First-principles data

DFT (r2SCAN) predicts that orthorhombic Sc3CP (space group #63) has a surface energy of the most stable facet and termination of 1.29 J m⁻².